Task: estimate the PET-OMat-S (machine-learned potential) result for triclinic ordered In1.5Ga0.5STe2 (P1, No. 1).
Answer: volume 34 Å3/atom

Q: What does PET-MAD-S 1.6+D3(BJ) (machine-learned potential) give for monoclinic PtSnS2Se2 (C2/m, No. 12) (uniaxial [001] strain of -1.6%)?
A: The volume is 23 Å3/atom.